DFT results

DFT (LDA) predicts that KAgTe (space group P4/nmm) has a formation energy of -0.63 eV per atom.